{"formula": "amorphous InGaZnO4 (cooled at 3 K/ps)", "case": "Ga atom (bonded to 4 O; 2.96 Å from the defect) at an O vacancy holding one H (charge -1; as H on metal; the missing O was bonded to 1 Ga and 2 Zn; nearest metals Ga at 1.8 Å, Zn at 2.0 Å, Zn at 2.7 Å, Ga at 3.0 Å and Ga at 3.3 Å)", "xc": "HSE06 on r²SCAN geometries", "remark": "such values missed their lab check; a learned potential made the glass; metals trap two of the electrons, and in HSE06 such forms are almost never as stable as charge +1; includes a lasting rearrangement of the glass", "quadrupole coupling C_Q of ⁷¹Ga [MHz]": 15.1}
{"formula": "amorphous SiO2 with 4.1 OH per nm²", "case": "C atom (in C12H31MoN4; bonded to 3 H and C; one of 6 alike) of reacted Mo(NtBu)2(NMe2)2 (turned into C12H31MoN4 (with H from the slab, on O)), coverage 0.34 per nm²", "xc": "HSE06 ΔSCF on r²SCAN+rVV10 geometries", "remark": "its lab check passed, but had no case like this; one small patch, and a learned potential made the glass; the surface is metastable, as it has a lower form; other products may be lower", "core-level C 1s binding energy (from the vacuum level of the adsorbate-free surface, calibrated to one measured line) [eV]": 289.88}